{"compound": "4H-SiC", "space_group": "P63mc, no. 186", "system": "point defect Mo_i, 4H polytype, neutral, 1e20 defects/cm³, averaged over directions", "method": "r²SCAN + T-matrix and Boltzmann transport", "remark": "this method missed its lab check", "lattice thermal conductivity κ_L at room temperature with the defect modeled as a massless force-constant perturbation [W/(m K)]": 231}